First-principles data

With rev-vdW-DF2, we obtain for SiHCl$_3$* → SiCl$_3$* + H* on Br-precovered, Si-terminated NbSi$_2$(10$\bar{1}$2) (6.5 Br/nm²) (simulation cell of 1.53 nm² in the surface plane) (remark: the barrier may be too high, as the path starts above the reactants' lowest state; the surface itself rearranges; the layer rearranges into a higher form than its reference, and a lower one may exist) a Si–H distance in the transition state, breaking bond of 1.64 angstrom, a ν$_{imag}$ of the transition state (magnitude, slab frozen) of 116 1/cm, a Q$_{ads}$^TS (Bader, net) of -0.23 e and a ZPVE correction to the forward barrier height of -0.06 eV.
Calculations on the ligand transfer F* + Zn(C2H5)2 → C2H5* + ZnF(C2H5), which hands C2H5 to a top Zr atom (originally bonded to 6 F) on β-ZrF$_4$ ($\bar{1}$11) surface (lateral cell area of 1.80 nm²) with HSE06-D3(BJ)//r2SCAN+rVV10 (remark: r2SCAN+rVV10 missed its lab check on barriers; a lower path may exist) yield an E$_a$ from the adsorbed state of 0.41 eV, an energy of the transition state relative to the isolated reactants of -0.28 eV and a backward barrier from the adsorbed product state of 0.09 eV.
Calculations on a substitutional Pt impurity at the Al site in ScAl intermetallic [Pm$\bar{3}$m] (rich limits from the elemental reference phases or the onset of spontaneous vacancy formation, neglecting secondary compound phases) with optB86b-vdW on r2SCAN geometries (remark: not checked against measurements) yield a Pt impurity formation energy in the Sc-rich limit, referenced to bulk Pt of -2.22 eV and a Pt impurity formation energy in the Al-rich limit, referenced to bulk Pt of -1.27 eV.
Calculations on rutile-structured TiO$_2$ with 2 yttrium substituted for titanium and 1 missing oxygen atom per 8 formula units (lowest-energy configuration found, (101) film coherently strained to SnO$_2$, space group P1) with DFT-PBEsol (remark: not checked against measurements; the film keeps a shear from its dopants' order) yield an in-plane strain ε$_∥$ applied via the basal lattice parameter (> 0 for tension) of 0.45 % and an imposed in-plane lattice strain via the c-axis length (+ = tensile) of 2.93 %.
Calculations on a substitutional Ge impurity at the Ga site neighboring a substitutional Be impurity at the Ga site in β-Ga$_2$O$_3$ [C2/m] (charge +1, spin 1/2, on the Ga site with 4 O at a mean 1.84 Å and the Ga site with 4 O at a mean 1.84 Å, about C1 symmetry, nucleus: Ga with 4 O at 1.84 to 1.87 Å, 3.35 Å from the atom with the most spin) with PBEsol on HSE06 geometries yield a ⁶⁹Ga nuclear quadrupole coupling eQV_zz/h of 21.1 MHz and a site spin magnetisation (Voronoi-cell integration) of 0.000 electrons.
With rev-vdW-DF2, we obtain for CH$_3$CHCHC* → CH$_3$CCHC* + H* on Ir(100) a C–H distance in the transition state, breaking bond of 1.39 angstrom, a ν$_{imag}$ of the transition state (magnitude, slab frozen) of 467 1/cm, a Q$_{ads}$^TS (Bader, net) of -0.35 e and a ZPVE correction to the forward barrier height of -0.13 eV.
Calculations on interstitial Si near the interface of SiO2 on Si(001) (model 3) (5.4 Å into the Si from interface 1, bonded to 4 Si at charge +2, bonded to 4 Si at charge -1) with HISS (remark: one site in one model; shallow levels aren't counted; the defect moves or rebonds away from this site; its depth differs with its charge) yield a preferred charge state for a Fermi level at the Si valence-band edge of 2 e and a most stable charge state for a Fermi level at the Si conduction-band edge of 0.00 e.
With DFT-r2SCAN, we obtain for an O atom (bonded to 3 Ga at 1.86 to 1.95 Å) in amorphous In-Ga-Zn oxide (In:Ga:Zn = 1:4:1) (defect-free, quenched sample 4) (remark: such values missed their lab check; a learned potential made the glass) a C_Q (e²qQ/h) of ¹⁷O of 4.20 MHz and an asymmetry parameter η of the electric field gradient tensor of 0.45.
With r2SCAN+rVV10, we obtain for ZnO with dual cation substitution by Na (8.33%) and Y (8.33%) in the layered-hexagonal (h-BN-type) phase, layers held planar (0 GPa, Zn$_{40}$Na$_4$Y$_4$O$_{48}$ quasirandom supercell, single configuration) an effective coordination number of Zn of 4.2, a mean bond length around Zn of 2.023 angstrom, an effective coordination number of Na of 4.8, a mean bond length around Na of 2.235 angstrom, an effective coordination number of Y of 4.8 and a mean bond length around Y of 2.173 angstrom.
Calculations on the reaction TiCpCl3* → TiCpCl2* + Cl* on Si-terminated C54-TiSi2(111) precovered with 13.9 H per nm² (simulation cell of 1.36 nm² in the surface plane) with RPBE//rev-vdW-DF2 (remark: the surface itself rearranges; may include a further rebuilding of the surface; it binds differently on the clean surface) yield a transition-state destabilization relative to the clean surface, both energies referenced to the gas (positive = less stable) of 0.23 eV.
Calculations on the addition MoO$_2$Cl$_2$(g) + GeH$_4$(g) → Mo(GeH$_3$O)(OH)Cl$_2$(g) with PW6B95-D3(BJ)//ωB97X-D3(BJ) (remark: not checked against measurements) yield a ΔH$_{rxn}$ at 298 K of -20.3 kJ mol⁻¹.
With r2SCAN+rVV10, we obtain for Mn_2 on the (101) surface of α-cristobalite SiO$_2$ bearing 4.9 F atoms per nm² (putative global minimum, unreacted with the surface) (remark: this method missed its lab check; rests on an intact structure that is metastable against reacting with the surface) an energy per atom to break the cluster up completely into isolated adatoms on the surface of 0.54 eV, an energy to remove one atom from the cluster as an isolated adatom of 1.07 eV and a cluster binding energy per atom with respect to atoms in vacuum (> 0 if bound) of 0.69 eV.
With binary-encounter-Bethe (BEB) theory on Hartree-Fock orbitals with an ωB97M-V threshold, we obtain for gaseous GaMe2(OSiH3) (name: dimethyl(siloxo)gallium) (remark: this method missed its lab check) a peak electron-impact TICS of 13.9 Å².
With PBEsol ΔSCF on r2SCAN geometries, we obtain for a Ti atom (bonded to 3 O at 1.91 to 2.14 Å and 4 N at 2.07 to 2.58 Å; bonded to the added O; 0.4 Å outside the electrode's outer plane) at O on N's site (in the electrode's outer plane) in a stack of m-phase ZrO$_2$(010) film between TiN(001) contacts with 5.5 added oxygen atoms per square nanometer (remark: atoms' shifts narrowly missed their lab check; one small model of the interface) a Ti 2p3/2 XPS peak position in binding energy (E$_F$ = 0, calibrated to one measured peak) of 456.81 eV, a ΔBE of Ti 2p (reference: mean line inside the electrode, defect absent) of 1.32 eV, an initial-state part of ΔE$_B$(Ti 2p) w.r.t. the mean E$_B$ of interior electrode sites with the defect absent of 1.36 eV and a total minus initial-state Ti 2p core-level shift, both measured from the mean line inside the electrode in the defect-free model of -0.04 eV.
With LAK on r2SCAN geometries, we obtain for an In atom (bonded to 5 O; 2.45 Å from the defect) at an O vacancy (charge +2; the missing O was bonded to 3 In and 1 Ga; nearest metals Ga at 2.0 Å, In at 2.3 Å, In at 2.4 Å, In at 2.9 Å and In at 3.5 Å) in amorphous multicomponent oxide with In, Ga and Zn cations in a mole ratio of 10:1:1 (remark: such values missed their lab check, which had only other elements; a learned potential made the glass; includes a lasting rearrangement of the glass; the sign means little, as η is near 1) an indium-115 quadrupolar coupling C_Q of -189 MHz.
Calculations on the homogeneous gas-phase protolytic reaction between Ta(OH)$_3$Br$_2$ and H$_2$O producing Ta(OH)$_4$Br and HBr with CCSD(T)//ωB97X-D3(BJ) (remark: the same calculation in ωB97M-V missed its lab check on activation energies; its basis overbinds saddles with such heavy atoms, so the barrier is probably too low) yield a TS enthalpy at 298 K relative to separated reactants (singlet pathway, step 2 of 2) of -16.1 kJ mol⁻¹.
Calculations on Mo((CH3)3CN)2Cl2 adsorbed on Mo(110) precovered with 11.4 Si per nm² (simulation cell of 1.75 nm² in the surface plane) with RPBE//rev-vdW-DF2 (remark: the same calculation in rev-vdW-DF2 missed its lab check on clean surfaces; the surface itself rearranges; an adsorbed state may be short-lived) yield a ΔE$_{ads}$ (negative for stable adsorption) of 0.31 eV.
Calculations on the reaction PH2C(CH3)3(g) → PH2* + C(CH3)3* (dissociative adsorption; PH2 goes to the Ge rest atom and C(CH3)3 to the Ge adatom) at an adatom and the nearest rest atom (bare Ge and bare Ge) on clean Ge(111)-(2×2) adatom reconstruction (1.66 nm² slab cell) with r2SCAN+rVV10 (remark: this method missed its lab check on barriers) yield an E$_a$ from the adsorbed state of 1.47 eV, an apparent activation energy (TS relative to the separated reactants) of 0.65 eV and a ΔE‡_overall, largest rise from any state to a subsequent one of 1.47 eV.
With r2SCAN with HSE06 band edges, we obtain for a substitutional Ti impurity at the Zn site in ordered Mg$_{0.25}$Zn$_{0.75}$Se [P$\bar{4}$3m] (ordered alloy) (remark: such peaks were too low in GaN; this method missed its lab check on levels) an emission peak energy for radiative hole capture in charge state 0 of 1.34 eV.
With DFT-r2SCAN, we obtain for an O atom (bonded to 1 In and 2 Ga at 1.83 to 2.11 Å) in amorphous oxide of In and Ga in the atomic ratio 1:5 (no defects, quench #5) (remark: such values missed their lab check; a learned potential made the glass) a C_Q (e²qQ/h) of ¹⁷O of 4.93 MHz and an asymmetry parameter η of the electric field gradient tensor of 0.40.
Calculations on tantalum impurity atoms dissolved in Ni$_2$Al$_3$ intermetallic [P$\bar{3}$m1] (rich limits from the elemental reference phases or the onset of spontaneous vacancy formation, neglecting secondary compound phases) with optB86b-vdW on r2SCAN geometries (remark: the same calculation in r2SCAN missed its lab check; may not be converged with the cell's size; this route is in doubt) yield an equilibrium E$_a$ for Ni-vacancy-assisted diffusion from the ground-state site, Ni-rich of 6.18 eV and a Q (V_Ni mechanism, equilibrium, Al-rich, from the most stable site) of 2.06 eV.
With r2SCAN on HSE06 geometries, we obtain for a substitutional Sn impurity at the La site in hexagonal La$_2$O$_3$ [P$\bar{3}$m1] (spin-1/2 defect with charge 0 in a roughly C_3v configuration) (remark: this charge is never the stable one) a summed spin population Σρ(La) of 0.05 electrons, a summed spin population Σρ(O) of 0.52 electrons and a summed spin population Σρ(Sn) of 0.43 electrons.
Calculations on a H interstitial defect neighboring a substitutional Ti impurity at the Hf site in o-HfO$_2$ [Pca2$_1$] (charge -3, spin 1, about C1 symmetry, nucleus: Hf with 7 O at 2.05 to 2.22 Å, 3.46 Å from the atom with the most spin) with r2SCAN on HSE06 geometries (remark: the electron may be partly the host's own) yield a site spin magnetisation (Voronoi-cell integration) of 0.011 electrons.
Calculations on the band of the antisymmetric Mo-F stretch of F bonded to Mo (mixed with the torsion of NH2 bonded to Si; one mode per cell) at the reacting site after the step N-MoF5* + NH3 → N-MoF4(NH2)* + HF (earlier: MoF6 binds at N-H and loses F as HF; one surface proton had also moved) on β-Si3N4(0001) with 6.0 NH2 and 6.0 NH per nm² (1.5 nm² cell) with DFT-PBEsol (remark: the product may have lower forms) yield an average interatomic distance in the bonds that stretch of 1.969 angstrom.
With r2SCAN on r2SCAN+rVV10 geometries, we obtain for a Cl atom (in ClH2Si; bonded to Si) of reacted SiH2Cl2 (split into ClH2Si (on As) and Cl (on Ga)) on clean (110) surface of In$_{0.5}$Ga$_{0.5}$As (surface coverage 0.69 nm⁻²) (remark: the alloy is an ordered stand-in; other products may be lower) a Bader effective charge of chlorine in the ground state of -0.76 e, a Bader charge on Cl in the core-hole state, including the charge of the hole of -0.04 e and a number of electrons gained by the adsorbate on core-hole formation from Bader analysis, which overestimates the charge transfer of 0.44.
With rev-vdW-DF2, we obtain for AlHI$_2$ on Al-terminated NiAl(100) a d$_{min}$(Al_ads-Al_surf) of 2.54 angstrom, a shortest I–Al bond length between adsorbate and surface of 2.73 angstrom, an Al–H bond distance in the adsorbate of 1.59 angstrom and an Al–I bond distance in the adsorbate of 2.77 angstrom.
Calculations on the reaction Si-O + HBr → Si-Br + H-O of one molecule with one Si-O bond in BPSG with an atomic ratio B:P:Si = 3:2:14 (modeled as Si$_{28}$B$_6$P$_4$O$_{75}$) (attack on Si bonded to 4 O, cleaving one typical 1.61 Å bond to O that bridges 2 Si at 150°) with rev-vdW-DF2 on r2SCAN+rVV10 geometries (remark: barely checked against measurements; the glass is a bond-switching model; probably about 0.2 eV too low, to judge by coupled cluster on molecules) yield a reaction barrier measured from the free molecule and the empty glass of 1.78 eV and a reaction barrier measured from the molecule's most stable state beside the bond of 2.06 eV.
Calculations on ScI3 adsorbed on Al/Sc-terminated Al3Sc(111) precovered with 3.4 CH3CH(CH2)CH3 per nm² (1.16 nm² cell) with rev-vdW-DF2 (remark: the layer rearranges into a higher form than its reference, and a lower one may exist) yield a shortest Sc–Al bond length between adsorbate and surface of 2.87 angstrom, a shortest I–Sc bond length between adsorbate and surface of 2.92 angstrom and a maximum Sc-I bond length within the adsorbate of 2.80 angstrom.
Calculations on a substitutional Sr impurity at the La site neighboring a substitutional N impurity at the O site in rhombohedral LaAlO$_3$ (charge +2, C1 symmetry, further mode above the host's phonon bands: the highest of 3, largest on an O with 2 Al and 3 La as neighbours) with DFT-r2SCAN yield a harmonic frequency of 860 1/cm.
With HISS, we obtain for a Ga vacancy near the interface of Al2SiO5 on GaN(0001) (6.1 Å into the GaN from interface 1, the Ga face, (0001), of GaN against Al2SiO5, at a site bonded to 4 N, Fermi level at the VBM of GaN, against α-Ga) (remark: one site in one model; a broken-symmetry spin state; a hybrid's energy for a metal is a doubtful reference; not checked against measurements) an E^f (q = +1) of 6.69 eV.
With DFT-PBEsol, we obtain for anatase TiO$_2$:Bi,F (1 Bi replacing Ti, 1 F replacing O, 16-formula-unit cell) (minimum-energy configuration found, unstressed, SG Pm, ideal anatase axes a ≤ b, single-domain, T = 0 K, clamped strain) (remark: the same calculation in r2SCAN+rVV10 missed its lab check; functionals give different space groups; the cell is polar, so this may be a frozen ferroelectric's response) a ΔD/(ε$_0$ ΔE) along a between E = ±1 MV/cm of 59.8, a dielectric polarisation induced along a by a 1 MV cm⁻¹ field in the lower-permittivity sense of 5.14 μC/cm², an energy storage density at 1 MV/cm along the a axis, in the stiffer sense of 2.53 J/cm³, an induced polarization along the a axis at 1 MV/cm for the softer field polarity of 5.27 μC/cm² and an a-axis stored energy density U at 1 MV/cm for the softer polarity of 2.62 J/cm³.
With HSE06-D3(BJ)//r2SCAN+rVV10, we obtain for the etch step (*Ge)(*Si)(*SiCl)GeCl + H(g) → (*Ge)(*SiCl)GeHCl + *Si• (H• breaking the Ge-Si back bond, from the Ge side) on Si$_{0.5}$Ge$_{0.5}$(100)-(2×1):Cl (one Cl per dimer atom) (at a site with one Ge that starts bonded to Cl at 2.16, Si at 2.41, Si at 2.47 and Ge at 2.44 Å, whose 2.41 Å bond breaks, 1.22 nm² cell) (remark: not checked against measurements; one random arrangement of the alloy; other bonds change too) an energy of the product state with respect to the non-interacting reactants of -0.77 eV.